Fe3Au5 (P2/m) | BEEF-vdW (remark: not the ground state) | density of states within about 0.4 eV of the Fermi level: 1.000 states/eV per atom | largest spin moment on one atom: 2.938 μB
lead diselenide (No. 60) | rSCAN | theoretical band gap: 0.26 eV